| Compound | Case | Functional | Remark | Result |
|---|---|---|---|---|
| amorphous indium-zinc oxide (2:1 In:Zn) | Zn atom (bonded to 4 O; to 5 O without the defect; 2.35 Å from the defect) at an O vacancy holding two H (charge 0; as two H on metals; the missing O was bonded to 1 In and 2 Zn; nearest metals Zn at 2.0 Å, In at 2.1 Å, Zn at 2.3 Å, In at 3.4 Å and In at 3.4 Å) | HSE06 on r2SCAN geometries | such values missed their lab check; a learned potential made the glass | C_Q(⁶⁷Zn) 36.4 MHz |
| amorphous Ga-Zn oxide (Ga:Zn = 1:5) | Zn atom (bonded to 4 O; 2.96 Å from the defect) at interstitial H (charge +1; as a hydroxyl; nearest metals Zn at 2.3 Å, Zn at 2.5 Å, Zn at 2.5 Å, Zn at 2.6 Å and Zn at 2.7 Å) | HSE06 on r2SCAN geometries | such values missed their lab check; a learned potential made the glass | C_Q(⁶⁷Zn) 12.6 MHz |
| amorphous In-Ga-Zn oxide (In:Ga:Zn = 3:2:1) | Zn atom (bonded to 4 O; 2.88 Å from the defect) at an O vacancy holding one H (charge -1; as H on metal; the missing O was bonded to 2 In, 1 Ga and 1 Zn; nearest metals Ga at 1.6 Å, In at 2.1 Å, In at 2.2 Å, Zn at 2.9 Å and Zn at 3.0 Å) | HSE06 on r2SCAN geometries | such values missed their lab check; a learned potential made the glass; it may ionize in a larger cell; metals trap two of the electrons, and in HSE06 such forms are almost never as stable as charge +1 | C_Q(⁶⁷Zn) -15.9 MHz |
| amorphous gallium-zinc oxide (1:2 Ga:Zn) | Zn atom (bonded to 4 O and 1 H; to 4 O without the defect; 1.85 Å from the defect) at an O vacancy with one H 2.8 Å away (charge -1; as H on metal; the missing O was bonded to 3 Ga; the metals nearest to the vacant site are Ga at 1.5 Å, Ga at 1.6 Å, Ga at 2.5 Å, Zn at 3.3 Å and Zn at 3.7 Å) | HSE06 on r2SCAN geometries | such values missed their lab check; a learned potential made the glass; metals trap two of the electrons, and in HSE06 such forms are almost never as stable as charge +1 | C_Q(⁶⁷Zn) 15.9 MHz |
| amorphous In-Zn oxide (In:Zn = 1:2) | Zn atom (bonded to 4 O; 3.31 Å from the defect) at an O vacancy holding one H (charge +1; as H on metal; the missing O was bonded to 1 In and 3 Zn; nearest metals Zn at 1.9 Å, Zn at 1.9 Å, In at 2.4 Å, Zn at 2.8 Å and In at 3.0 Å) | r2SCAN | such values missed their lab check; a learned potential made the glass; includes a lasting rearrangement of the glass | C_Q(⁶⁷Zn) 23.6 MHz; EFG asymmetry parameter η 0.55 |
| amorphous In-Zn oxide (In:Zn = 5:1) | Zn atom (bonded to 4 O at 1.93 to 2.05 Å), defect-free, quenched sample 3 | HSE06 on r2SCAN geometries | such values missed their lab check; a learned potential made the glass | C_Q(⁶⁷Zn) 21.6 MHz |
| amorphous indium gallium zinc oxide with an atomic ratio of In:Ga:Zn = 1:3:6 | Zn atom (bonded to 4 O; 3.05 Å from the defect) at interstitial H (charge -1; as H on metal; nearest metals Zn at 1.7 Å, Zn at 1.7 Å, Zn at 3.1 Å, Zn at 3.1 Å and Zn at 3.3 Å) | LAK on r2SCAN geometries | such values missed their lab check; a learned potential made the glass; usually not the lowest form at this charge | C_Q(⁶⁷Zn) 19.9 MHz |
| amorphous gallium-zinc oxide (1:1 Ga:Zn) | Zn atom (bonded to 4 O at 1.89 to 2.00 Å), defect-free, quenched sample 8 | HSE06 on r2SCAN geometries | such values missed their lab check; a learned potential made the glass | C_Q(⁶⁷Zn) -18.5 MHz |
| amorphous indium gallium zinc oxide with an atomic ratio of In:Ga:Zn = 2:1:3 | Zn atom (bonded to 3 O; to 4 O without the defect; 1.94 Å from the defect) at an O vacancy (charge 0; the missing O was bonded to 1 In and 3 Zn; nearest metals In at 1.4 Å, Zn at 1.9 Å, Zn at 2.0 Å, Zn at 2.2 Å and Zn at 3.2 Å) | HSE06 on r2SCAN geometries | such values missed their lab check; a learned potential made the glass | C_Q(⁶⁷Zn) -16.0 MHz |
| amorphous indium-zinc oxide (1:3 In:Zn) | Zn atom (bonded to 4 O; 3.72 Å from the defect) at an O vacancy holding one H (charge -1; as H on metal; the missing O was bonded to 2 In and 1 Zn; nearest metals Zn at 1.9 Å, In at 2.1 Å, In at 2.2 Å, Zn at 2.6 Å and Zn at 2.9 Å) | LAK on r2SCAN geometries | such values missed their lab check; a learned potential made the glass; it may ionize in a larger cell; metals trap two of the electrons, and in HSE06 such forms are almost never as stable as charge +1 | C_Q(⁶⁷Zn) 19.1 MHz |
| glassy InGaZnO₄ | Zn atom (with a share of the trapped electrons; neighbours O at 2.00, 2.11 and 2.12 Å; nearest metal Zn at 2.53 Å; 1.54 Å from the defect) at an O vacancy with one H 3.5 Å away (charge -1; as H on metal; the missing O was bonded to 3 In and 1 Zn; the metals nearest to the vacant site are Zn at 1.5 Å, Zn at 1.7 Å, Zn at 1.8 Å, Zn at 2.4 Å and Zn at 3.2 Å) | LAK on r2SCAN geometries | such values missed their lab check; a learned potential made the glass; metals trap two of the electrons, and in HSE06 such forms are almost never as stable as charge +1; includes a lasting rearrangement of the glass | C_Q(⁶⁷Zn) -14.7 MHz; EFG asymmetry parameter η 0.54 |
| amorphous indium gallium zinc oxide with an atomic ratio of In:Ga:Zn = 4:2:3 | Zn atom (bonded to 4 O; 2.43 Å from the defect) at interstitial H (charge -1; as a hydroxyl; nearest metals Zn at 2.4 Å, In at 2.7 Å, In at 2.8 Å, In at 2.8 Å and Ga at 3.4 Å) | r2SCAN | such values missed their lab check; a learned potential made the glass; it may ionize in a larger cell; metals trap two of the electrons, and in HSE06 such forms are almost never as stable as charge +1; includes a lasting rearrangement of the glass | C_Q(⁶⁷Zn) 23.7 MHz; EFG asymmetry parameter η 0.31 |
| amorphous indium gallium zinc oxide with an atomic ratio of In:Ga:Zn = 2:3:1 | Zn atom (bonded to 4 O at 1.91 to 2.03 Å), defect-free, quenched sample 6 | r2SCAN | such values missed their lab check; a learned potential made the glass | C_Q(⁶⁷Zn) 12.9 MHz; EFG asymmetry parameter η 0.55 |
| amorphous indium-zinc oxide (1:1 In:Zn) | Zn atom (bonded to 4 O; 3.73 Å from the defect) at an O vacancy (charge 0; the missing O was bonded to 1 In and 2 Zn; nearest metals Zn at 1.4 Å, Zn at 1.7 Å, In at 1.9 Å, Zn at 3.4 Å and Zn at 3.5 Å) | HSE06 on r2SCAN geometries | such values missed their lab check; a learned potential made the glass | C_Q(⁶⁷Zn) 23.5 MHz |
| amorphous indium gallium zinc oxide with an atomic ratio of In:Ga:Zn = 1:4:1 | Zn atom (bonded to 5 O; to 4 O without the defect; 2.47 Å from the defect) at interstitial H (charge -1; as a hydroxyl; nearest metals Ga at 2.5 Å, Zn at 2.5 Å, Ga at 2.5 Å, Ga at 2.5 Å and Ga at 2.7 Å) | r2SCAN | such values missed their lab check; a learned potential made the glass; metals trap two of the electrons, and in HSE06 such forms are almost never as stable as charge +1; includes a lasting rearrangement of the glass | C_Q(⁶⁷Zn) -14.9 MHz; EFG asymmetry parameter η 0.59 |
| amorphous gallium-zinc oxide (5:1 Ga:Zn) | Zn atom (bonded to 3 O at 1.88 to 1.92 Å), defect-free, quenched sample 4 | r2SCAN | such values missed their lab check; a learned potential made the glass | C_Q(⁶⁷Zn) 49.3 MHz; EFG asymmetry parameter η 0.28 |
| amorphous In-Ga-Zn oxide (In:Ga:Zn = 2:1:2) | Zn atom (bonded to 4 O at 1.93 to 2.29 Å), defect-free, quenched sample 7 | HSE06 on r2SCAN geometries | such values missed their lab check; a learned potential made the glass | C_Q(⁶⁷Zn) 35.4 MHz |
| amorphous In-Ga-Zn oxide (In:Ga:Zn = 1:1:4) | Zn atom (with a share of the trapped electrons; neighbours O at 2.00, 2.01 and 2.03 Å; nearest metal Zn at 2.61 Å; 1.9 Å from the defect) at an O vacancy (charge 0; the missing O was bonded to 4 Zn; nearest metals Zn at 1.6 Å, Zn at 1.9 Å, Zn at 1.9 Å, Zn at 3.0 Å and In at 3.6 Å) | LAK on r2SCAN geometries | such values missed their lab check; a learned potential made the glass | C_Q(⁶⁷Zn) 17.4 MHz; EFG asymmetry parameter η 0.35 |
| amorphous Ga-Zn oxide (Ga:Zn = 2:1) | Zn atom (bonded to 4 O at 1.90 to 1.97 Å), defect-free, quenched sample 7 | r2SCAN | such values missed their lab check; a learned potential made the glass | C_Q(⁶⁷Zn) 16.1 MHz; EFG asymmetry parameter η 0.53 |
| amorphous In-Ga-Zn oxide (In:Ga:Zn = 2:1:1) | Zn atom (bonded to 4 O at 1.91 to 2.12 Å), defect-free, quenched sample 8 | r2SCAN | such values missed their lab check; a learned potential made the glass; the sign means little, as η is near 1 | C_Q(⁶⁷Zn) -22.3 MHz; EFG asymmetry parameter η 0.94 |
| amorphous indium-zinc oxide (1:5 In:Zn) | Zn atom (bonded to 4 O; 3.43 Å from the defect) at an O vacancy holding one H (charge +1; as H on metal; the missing O was bonded to 1 In and 3 Zn; nearest metals In at 2.0 Å, Zn at 2.1 Å, Zn at 2.3 Å, Zn at 3.1 Å and Zn at 3.2 Å) | LAK on r2SCAN geometries | such values missed their lab check; a learned potential made the glass | C_Q(⁶⁷Zn) -7.1 MHz |
| amorphous In-Ga-Zn oxide (In:Ga:Zn = 3:1:1) | Zn atom (bonded to 5 O; 2.32 Å from the defect) at interstitial H (charge -1; as a hydroxyl; nearest metals Zn at 2.3 Å, In at 2.4 Å, In at 2.5 Å, In at 3.0 Å and In at 3.2 Å) | LAK on r2SCAN geometries | such values missed their lab check; a learned potential made the glass; it may ionize in a larger cell; metals trap two of the electrons, and in HSE06 such forms are almost never as stable as charge +1; the sign means little, as η is near 1 | C_Q(⁶⁷Zn) 17.1 MHz |
| amorphous indium gallium zinc oxide with an atomic ratio of In:Ga:Zn = 5:1:3 | Zn atom (bonded to 4 O; 2.57 Å from the defect) at an O vacancy holding two H (charge +2; as one H on metal and a hydroxyl; the missing O was bonded to 2 In, 1 Ga and 1 Zn; nearest metals In at 2.2 Å, Zn at 2.2 Å, In at 2.3 Å, Ga at 2.3 Å and In at 3.4 Å) | HSE06 on r2SCAN geometries | such values missed their lab check; a learned potential made the glass | C_Q(⁶⁷Zn) -14.5 MHz |
| amorphous In-Ga-Zn oxide (In:Ga:Zn = 5:1:6) | Zn atom (bonded to 5 O; to 4 O without the defect; 2.42 Å from the defect) at interstitial H (charge -1; as a hydroxyl; nearest metals Zn at 2.4 Å, Zn at 2.4 Å, Zn at 2.4 Å, Ga at 2.6 Å and In at 2.7 Å) | r2SCAN | such values missed their lab check; a learned potential made the glass; it may ionize in a larger cell; metals trap two of the electrons, and in HSE06 such forms are almost never as stable as charge +1; includes a lasting rearrangement of the glass | C_Q(⁶⁷Zn) 12.9 MHz; EFG asymmetry parameter η 0.44 |
| amorphous In-Ga-Zn oxide (In:Ga:Zn = 1:2:1) | Zn atom (bonded to 5 O; 3.41 Å from the defect) at an O vacancy (charge +2; the missing O was bonded to 1 In, 1 Ga and 1 Zn; nearest metals Ga at 1.9 Å, Zn at 2.1 Å, In at 3.0 Å, In at 3.1 Å and In at 3.4 Å) | LAK on r2SCAN geometries | such values missed their lab check; a learned potential made the glass; the structure isn't a minimum in HSE06; includes a lasting rearrangement of the glass | C_Q(⁶⁷Zn) -11.5 MHz |
| amorphous indium gallium zinc oxide with an atomic ratio of In:Ga:Zn = 1:1:2 | Zn atom (bonded to 4 O; 3.82 Å from the defect) at an O vacancy with one H 2.4 Å away (charge -1; as H on metal; the missing O was bonded to 1 In, 1 Ga and 2 Zn; the metals nearest to the vacant site are Zn at 1.5 Å, Zn at 1.6 Å, In at 2.0 Å, Ga at 3.0 Å and Ga at 3.6 Å) | r2SCAN | such values missed their lab check; a learned potential made the glass; it may ionize in a larger cell; metals trap two of the electrons, and in HSE06 such forms are almost never as stable as charge +1; includes a lasting rearrangement of the glass | C_Q(⁶⁷Zn) -19.4 MHz; EFG asymmetry parameter η 0.26 |